{"formula": "monoclinic intermetallic Au8InSn2 (001)", "sg": "#12", "case": "12.9 Å film", "xc": "PBEsol", "average nearest-neighbor distance [Å]": 2.780, "film thickness (nucleus to nucleus) [Å]": 11.58, "minimum interatomic distance [Å]": 2.701}
{"formula": "eta-AuSn4 (010)", "sg": "#68", "case": "11.7 Å film", "xc": "r2SCAN", "average nearest-neighbor distance [Å]": 2.852, "film thickness (nucleus to nucleus) [Å]": 8.821, "minimum interatomic distance [Å]": 2.808}
{"formula": "Ti2ZrMoSe8", "sg": "C2/m", "case": "sheet, 1 layer", "xc": "r2SCAN+rVV10", "average nearest-neighbor distance [Å]": 2.568, "thickness excluding van der Waals radii [Å]": 3.164, "a-axis lattice constant [Å]": 6.192, "cell length b [Å]": 7.163}
{"formula": "MgLu2TiO6", "sg": "P21/c", "case": "(010) surface, 5.5 Å film", "xc": "HSE06", "average nearest-neighbor distance [Å]": 1.944, "film thickness (nucleus to nucleus) [Å]": 4.872, "minimum interatomic distance [Å]": 1.805}
{"formula": "In2Al3P3As2", "sg": "Cm", "case": "(010) surface, 6.1 Å film", "xc": "HSE06", "average nearest-neighbor distance [Å]": 2.409, "film thickness (nucleus to nucleus) [Å]": 4.771, "minimum interatomic distance [Å]": 2.319}
{"formula": "intermetallic PdAu2Sn6", "case": "(100)-oriented film, about 10 Å thick (on the ordered crystal's own axes), with Pb for the outermost Sn", "xc": "PBEsol", "average nearest-neighbor distance [Å]": 2.750, "thickness excluding van der Waals radii [Å]": 9.718, "substituent–host nearest-neighbor distance in the film [Å]": 2.848}
{"formula": "V3B2", "sg": "P4/mbm", "case": "(100) surface, 5.7 Å film", "xc": "r2SCAN", "average nearest-neighbor distance [Å]": 2.022, "film thickness (nucleus to nucleus) [Å]": 4.578, "minimum interatomic distance [Å]": 1.732}
{"formula": "trigonal Co2N (cobalt nitride)", "sg": "#162", "case": "(11-20) surface, 4.6 Å film", "xc": "PBEsol", "average nearest-neighbor distance [Å]": 1.801, "film thickness (nucleus to nucleus) [Å]": 3.402, "minimum interatomic distance [Å]": 1.758}
{"formula": "trigonal ZrP2O6F2", "sg": "#164", "case": "2D sheet, 2 layers", "xc": "HSE06+D3", "average nearest-neighbor distance [Å]": 1.561, "thickness excluding van der Waals radii [Å]": 12.44, "mean layer spacing [Å]": 6.166}
{"formula": "monoclinic Al3B2P4As (010)", "sg": "#8", "case": "5.3 Å film", "xc": "HSE06", "average nearest-neighbor distance [Å]": 2.090, "film thickness (nucleus to nucleus) [Å]": 4.325, "minimum interatomic distance [Å]": 1.926}
{"formula": "monoclinic ordered In0.6Al0.4P (010)", "sg": "#8", "case": "4.0 Å film", "xc": "HSE06", "average nearest-neighbor distance [Å]": 2.357, "film thickness (nucleus to nucleus) [Å]": 2.586, "minimum interatomic distance [Å]": 2.287}
{"formula": "tetragonal intermetallic Sc2NiIn (110)", "sg": "#123", "case": "6.7 Å film", "xc": "r2SCAN", "average nearest-neighbor distance [Å]": 2.756, "film thickness (nucleus to nucleus) [Å]": 4.767, "minimum interatomic distance [Å]": 2.485}
{"formula": "hexagonal NbRuGe (niobium ruthenium germanide)", "sg": "#187", "case": "(11-20) surface, 6.4 Å film", "xc": "r2SCAN", "average nearest-neighbor distance [Å]": 2.533, "film thickness (nucleus to nucleus) [Å]": 4.884, "minimum interatomic distance [Å]": 2.393}
{"formula": "monoclinic AgGe2As3 (010)", "sg": "#9", "case": "18.3 Å film", "xc": "r2SCAN", "average nearest-neighbor distance [Å]": 2.436, "film thickness (nucleus to nucleus) [Å]": 16.70, "minimum interatomic distance [Å]": 2.377}
{"formula": "Mo2CrRuN4", "sg": "P-3m1", "case": "(10-10) surface, 9.7 Å film", "xc": "PBEsol", "remark": "doubtful", "average nearest-neighbor distance [Å]": 2.028, "film thickness (nucleus to nucleus) [Å]": 8.393, "minimum interatomic distance [Å]": 1.930}
{"formula": "tetragonal CaGa2SiN4 (100)", "sg": "#121", "case": "7.4 Å film", "xc": "HSE06", "average nearest-neighbor distance [Å]": 1.859, "film thickness (nucleus to nucleus) [Å]": 6.775, "minimum interatomic distance [Å]": 1.715}